Simulation summary

Q: What does SevenNet-0+D3(BJ) (machine-learned potential) give for Hf2N2Se (Immm)?
A: The bulk modulus is 130 GPa.